DFT results

HfZrPdAg in P4mm by r²SCAN -> bare Drude plasma energy 4.21 eV, lowest bare plasma energy over all polarisations 4.13 eV, lowest plasmon frequency 12.36 eV, LSPR quality factor −ε′/ε″ (λ = 633 nm) 0.04, solar absorptance of an opaque sample 43 %, visible light transmittance of a 10 nm film 25 %